When one Bi atom on free-standing graphene with a divacancy whose 4 rim atoms are replaced by O is calculated with HSE06+rVV10 on r2SCAN+rVV10 geometries (remark: the same calculation in r2SCAN+rVV10 missed its lab check), the binding strength at the deepest site, measured from the isolated atom (positive if bound) is 0.21 eV, the energy at the penetration transition state, referenced to the free atom is 2.12 eV, the ΔE at the most stable site, relative to an adatom on the defect-free sheet is -0.01 eV and the relative energy of the pass-through transition state (zero: adatom on pristine sheet) is 2.32 eV.
We ran rev-vdW-DF2 on r2SCAN+rVV10 geometries on one N atom on free-standing monolayer h-BN with a single N vacancy (the relaxed defect's two sides differ, and one is called the upper) (remark: barely checked against measurements) and found that its energy released on binding the free atom at its most stable site is 12.70 eV, its energy relative to ½ N2 (at its deepest site) is -7.58 eV and its energy relative to an adatom on the pristine sheet (at its deepest site) is -12.18 eV.
When one Ni atom on free-standing monolayer 1H-MoSe2 with a vacancy of one Mo and three of its Se neighbours (cut from the upper face) is calculated with r2SCAN+rVV10 (remark: this method missed its lab check), the binding strength at the deepest site, measured from the isolated atom (positive if bound) is 5.09 eV, the adsorption energy at the most stable site relative to bulk Ni, negative if more stable than the bulk is -0.24 eV and the ΔE at the most stable site, relative to an adatom on the defect-free sheet is -2.25 eV.
We ran r2SCAN+rVV10 on one Ti atom on free-standing graphene with a divacancy (remark: this method missed its lab check) and found that its binding strength at the deepest site, measured from the isolated atom (positive if bound) is 7.18 eV, its energy at the penetration transition state, referenced to the free atom is -5.93 eV, its adsorption energy at the most stable site relative to bulk Ti, negative if more stable than the bulk is -2.31 eV, its energy relative to bulk Ti at the transition state for passing through is -1.05 eV, its ΔE at the most stable site, relative to an adatom on the defect-free sheet is -5.68 eV and its relative energy of the pass-through transition state (zero: adatom on pristine sheet) is -4.43 eV.
We ran RPBE on r2SCAN+rVV10 geometries on one Cd atom on free-standing monolayer h-BN with a single B vacancy whose 3 rim atoms are replaced by O (remark: the same calculation in r2SCAN+rVV10 missed its lab check) and found that its binding strength at the deepest site, measured from the isolated atom (positive if bound) is -0.19 eV, its energy at the penetration transition state, referenced to the free atom is 5.05 eV, its ΔE at the most stable site, relative to an adatom on the defect-free sheet is 0.07 eV and its relative energy of the pass-through transition state (zero: adatom on pristine sheet) is 4.93 eV.
When Rh (single atom) / free-standing 1L h-BN with one V_N is calculated with HSE06+rVV10 on r2SCAN+rVV10 geometries (remark: the same calculation in r2SCAN+rVV10 missed its lab check), the binding strength at the deepest site, measured from the isolated atom (positive if bound) is 7.10 eV, the energy at the penetration transition state, referenced to the free atom is -2.79 eV, the ΔE at the most stable site, relative to an adatom on the defect-free sheet is -6.15 eV and the relative energy of the pass-through transition state (zero: adatom on pristine sheet) is -1.84 eV.
When the Al_Cu-H_i pair in copper (Cu) (#225) (supercell with 108 lattice sites) is calculated with PBEsol on rescaled r2SCAN geometries (remark: not checked against measurements), the binding energy (most stable structure identified, positive for attraction and negative for repulsion) is 0.000 eV.
We ran RPBE on rev-vdW-DF2 geometries on one Sn atom on free-standing monolayer 1H-NbS2 with one S vacancy in the upper face (remark: the same calculation in r2SCAN+rVV10 missed its lab check) and found that its binding strength at the deepest site, measured from the isolated atom (positive if bound) is 2.91 eV, its energy at the penetration transition state, referenced to the free atom is 1.34 eV, its ΔE at the most stable site, relative to an adatom on the defect-free sheet is 0.55 eV and its relative energy of the pass-through transition state (zero: adatom on pristine sheet) is 4.80 eV.
When one Al atom on free-standing single-layer h-BN with a tetravacancy (one N and its three neighbours) having 6 H-terminated rim atoms, one H each is calculated with HSE06+rVV10 on r2SCAN+rVV10 geometries (remark: the same calculation in r2SCAN+rVV10 missed its lab check), the binding strength at the deepest site, measured from the isolated atom (positive if bound) is 0.49 eV, the energy at the penetration transition state, referenced to the free atom is 0.50 eV, the ΔE at the most stable site, relative to an adatom on the defect-free sheet is -0.17 eV and the relative energy of the pass-through transition state (zero: adatom on pristine sheet) is 0.83 eV.
We ran RPBE on r2SCAN+rVV10 geometries on Mo adatom on freestanding pristine 1H-MoS$_2$ monolayer, biaxially stretched by 6% (remark: the same calculation in r2SCAN+rVV10 missed its lab check) and found that its binding strength at the deepest site, measured from the isolated atom (positive if bound) is 3.39 eV.
When one Ag adatom on free-standing monolayer 1H-MoS$_2$ with one Mo replaced by Re is calculated with rev-vdW-DF2 on r2SCAN+rVV10 geometries (remark: the same calculation in r2SCAN+rVV10 missed its lab check), the binding strength at the deepest site, measured from the isolated atom (positive if bound) is 0.92 eV, the energy at the penetration transition state, referenced to the free atom is 4.51 eV, the ΔE at the most stable site, relative to an adatom on the defect-free sheet is -0.21 eV and the relative energy of the pass-through transition state (zero: adatom on pristine sheet) is 5.22 eV.
We ran HSE06+rVV10 on r2SCAN+rVV10 geometries on one Rh atom on free-standing pristine monolayer 1H-MoS2, at 6% biaxial tension (remark: the same calculation in r2SCAN+rVV10 missed its lab check) and found that its binding strength at the deepest site, measured from the isolated atom (positive if bound) is 4.01 eV and its energy at the penetration transition state, referenced to the free atom is -2.45 eV.
We ran rev-vdW-DF2 on r2SCAN+rVV10 geometries on single Sr atom on freestanding monolayer h-BN with a tetravacancy (one B and its three nearest neighbours missing) (remark: the same calculation in r2SCAN+rVV10 missed its lab check) and found that its binding strength at the deepest site, measured from the isolated atom (positive if bound) is 0.83 eV, its energy at the penetration transition state, referenced to the free atom is 0.72 eV, its ΔE at the most stable site, relative to an adatom on the defect-free sheet is -0.61 eV and its relative energy of the pass-through transition state (zero: adatom on pristine sheet) is 0.94 eV.
When single Au atom on suspended single-layer GaSe with one V_Se in the top face is calculated with HSE06+rVV10 on r2SCAN+rVV10 geometries (remark: the same calculation in r2SCAN+rVV10 missed its lab check), the binding strength at the deepest site, measured from the isolated atom (positive if bound) is 3.35 eV and the ΔE at the most stable site, relative to an adatom on the defect-free sheet is -2.57 eV.
We ran r2SCAN+rVV10 on one Au atom on a free-standing 1H-WS$_2$ monolayer with an S tetravacancy, two adjacent sites vacant in both the top and bottom faces (remark: this method missed its lab check; a lower state that displaces an atom of the sheet isn't counted) and found that its binding strength at the deepest site, measured from the isolated atom (positive if bound) is 3.41 eV, its adsorption energy at the most stable site relative to bulk Au, negative if more stable than the bulk is 0.41 eV and its ΔE at the most stable site, relative to an adatom on the defect-free sheet is -2.44 eV.
When Cd single atom on pristine 1T-phase HfSe$_2$ monolayer, free-standing is calculated with HSE06+rVV10 on r2SCAN+rVV10 geometries (remark: the same calculation in r2SCAN+rVV10 missed its lab check), the binding strength at the deepest site, measured from the isolated atom (positive if bound) is 0.26 eV.
When single Re atom on S-deficient freestanding monolayer 1T-HfS$_2$, with a closest pair of S atoms removed from the top and bottom surfaces is calculated with r2SCAN+rVV10 (remark: this method missed its lab check; a second code binds it more weakly), the binding strength at the deepest site, measured from the isolated atom (positive if bound) is 5.66 eV and the energy at the penetration transition state, referenced to the free atom is -4.28 eV.
When one Pb atom on free-standing single-layer h-BN with a one-ring hole of six atoms, mono-H-terminated at its 6 rim atoms is calculated with RPBE on r2SCAN+rVV10 geometries (remark: the same calculation in r2SCAN+rVV10 missed its lab check), the binding strength at the deepest site, measured from the isolated atom (positive if bound) is 0.14 eV, the energy at the penetration transition state, referenced to the free atom is 1.15 eV, the ΔE at the most stable site, relative to an adatom on the defect-free sheet is -0.12 eV and the relative energy of the pass-through transition state (zero: adatom on pristine sheet) is 1.17 eV.
We ran r2SCAN+rVV10 on Ca single atom on pristine 1T-phase SnS$_2$ monolayer, free-standing (remark: this method missed its lab check) and found that its binding strength at the deepest site, measured from the isolated atom (positive if bound) is 5.13 eV, its energy at the penetration transition state, referenced to the free atom is -1.98 eV, its adsorption energy at the most stable site relative to bulk Ca, negative if more stable than the bulk is -2.89 eV and its energy relative to bulk Ca at the transition state for passing through is 0.25 eV.
When one Mg atom on free-standing monolayer 1H-MoSe2 with a vacancy of one Mo and all its six Se neighbours is calculated with r2SCAN+rVV10 (remark: this method missed its lab check; the empty opening is metastable), the binding strength at the deepest site, measured from the isolated atom (positive if bound) is 4.08 eV, the adsorption energy at the most stable site relative to bulk Mg, negative if more stable than the bulk is -2.27 eV and the ΔE at the most stable site, relative to an adatom on the defect-free sheet is -3.65 eV.
When one Au atom on free-standing graphene with a four-atom hole (one C and its three neighbours) whose 6 rim atoms each carry one H is calculated with HSE06+rVV10 on r2SCAN+rVV10 geometries (remark: the same calculation in r2SCAN+rVV10 missed its lab check), the binding strength at the deepest site, measured from the isolated atom (positive if bound) is 1.11 eV and the ΔE at the most stable site, relative to an adatom on the defect-free sheet is -0.80 eV.
We ran r2SCAN+rVV10 on free-standing defect-free graphene with one Al adatom, at 4% biaxial tensile strain (remark: this method missed its lab check) and found that its binding strength at the deepest site, measured from the isolated atom (positive if bound) is 1.39 eV, its energy at the penetration transition state, referenced to the free atom is 5.76 eV, its adsorption energy at the most stable site relative to bulk Al, negative if more stable than the bulk is 2.34 eV and its energy relative to bulk Al at the transition state for passing through is 9.49 eV.
We ran HSE06+rVV10 on r2SCAN+rVV10 geometries on one Sc atom on free-standing nanoporous graphene with a H-terminated one-ring pore (6 C atoms removed, 6 rim atoms each bonded to one H) (remark: the same calculation in r2SCAN+rVV10 missed its lab check) and found that its binding strength at the deepest site, measured from the isolated atom (positive if bound) is 1.61 eV, its energy at the penetration transition state, referenced to the free atom is -0.38 eV, its ΔE at the most stable site, relative to an adatom on the defect-free sheet is -0.41 eV and its relative energy of the pass-through transition state (zero: adatom on pristine sheet) is 0.82 eV.
We ran rev-vdW-DF2 on single Bi atom on suspended single-layer 1H-TaS$_2$ with one V_S in the top face (remark: the same calculation in r2SCAN+rVV10 missed its lab check) and found that its binding strength at the deepest site, measured from the isolated atom (positive if bound) is 2.86 eV, its energy at the penetration transition state, referenced to the free atom is 2.08 eV, its adsorption energy at the most stable site relative to bulk Bi, negative if more stable than the bulk is -0.07 eV, its energy relative to bulk Bi at the transition state for passing through is 4.86 eV, its ΔE at the most stable site, relative to an adatom on the defect-free sheet is -0.48 eV and its relative energy of the pass-through transition state (zero: adatom on pristine sheet) is 4.45 eV.
When single Al atom on S-deficient freestanding monolayer 1T-TiS$_2$, with a closest pair of S atoms removed from the top and bottom surfaces is calculated with rev-vdW-DF2 on r2SCAN+rVV10 geometries (remark: the same calculation in r2SCAN+rVV10 missed its lab check; the empty opening is metastable), the binding strength at the deepest site, measured from the isolated atom (positive if bound) is 3.01 eV, the energy at the penetration transition state, referenced to the free atom is -1.79 eV, the ΔE at the most stable site, relative to an adatom on the defect-free sheet is 0.27 eV and the relative energy of the pass-through transition state (zero: adatom on pristine sheet) is 1.49 eV.
When Co single atom on defective free-standing 1H-WSe$_2$ monolayer with a four-atom vacancy (1 W + 3 neighbouring Se) cut from the upper side is calculated with rev-vdW-DF2 on r2SCAN+rVV10 geometries (remark: the same calculation in r2SCAN+rVV10 missed its lab check), the binding strength at the deepest site, measured from the isolated atom (positive if bound) is 5.38 eV, the energy at the penetration transition state, referenced to the free atom is -5.14 eV, the ΔE at the most stable site, relative to an adatom on the defect-free sheet is -3.31 eV and the relative energy of the pass-through transition state (zero: adatom on pristine sheet) is -3.07 eV.
When one Al adatom on 6% biaxially tensile-strained free-standing monolayer 1H-MoS$_2$ with two S vacancies, one on each face, as near as they can be is calculated with RPBE on r2SCAN+rVV10 geometries (remark: the same calculation in r2SCAN+rVV10 missed its lab check), the binding strength at the deepest site, measured from the isolated atom (positive if bound) is 3.38 eV, the energy at the penetration transition state, referenced to the free atom is -2.24 eV, the ΔE at the most stable site, relative to an adatom on the defect-free sheet is -1.56 eV and the relative energy of the pass-through transition state (zero: adatom on pristine sheet) is -0.43 eV.
We ran HSE06+rVV10 on r2SCAN+rVV10 geometries on Fe single atom on pristine 1T-phase SnS$_2$ monolayer, free-standing (remark: the same calculation in r2SCAN+rVV10 missed its lab check) and found that its binding strength at the deepest site, measured from the isolated atom (positive if bound) is 2.98 eV and its energy at the penetration transition state, referenced to the free atom is -0.52 eV.
When one Au atom on free-standing monolayer h-BN with a divacancy is calculated with rev-vdW-DF2 on r2SCAN+rVV10 geometries (remark: the same calculation in r2SCAN+rVV10 missed its lab check), the binding strength at the deepest site, measured from the isolated atom (positive if bound) is 5.56 eV, the energy at the penetration transition state, referenced to the free atom is -5.40 eV, the ΔE at the most stable site, relative to an adatom on the defect-free sheet is -5.19 eV and the relative energy of the pass-through transition state (zero: adatom on pristine sheet) is -5.03 eV.
When one Y atom on free-standing pristine monolayer GaS is calculated with rev-vdW-DF2 on r2SCAN+rVV10 geometries (remark: the same calculation in r2SCAN+rVV10 missed its lab check; a lower state that displaces an atom of the sheet isn't counted), the binding strength at the deepest site, measured from the isolated atom (positive if bound) is 2.82 eV.
We ran HSE06+rVV10 on r2SCAN+rVV10 geometries on one Cu atom on free-standing monolayer h-BN with a single N vacancy (remark: the same calculation in r2SCAN+rVV10 missed its lab check) and found that its binding strength at the deepest site, measured from the isolated atom (positive if bound) is 2.52 eV, its energy at the penetration transition state, referenced to the free atom is -0.07 eV, its ΔE at the most stable site, relative to an adatom on the defect-free sheet is -2.27 eV and its relative energy of the pass-through transition state (zero: adatom on pristine sheet) is 0.19 eV.
We ran rev-vdW-DF2 on r2SCAN+rVV10 geometries on single Ni atom on S-deficient freestanding monolayer 1T-TiS$_2$, with a closest pair of S atoms removed from the top and bottom surfaces (remark: the same calculation in r2SCAN+rVV10 missed its lab check; includes a lasting relaxation of the sheet; the empty opening is metastable) and found that its binding strength at the deepest site, measured from the isolated atom (positive if bound) is 4.96 eV, its energy at the penetration transition state, referenced to the free atom is -3.37 eV, its ΔE at the most stable site, relative to an adatom on the defect-free sheet is -0.18 eV and its relative energy of the pass-through transition state (zero: adatom on pristine sheet) is 1.41 eV.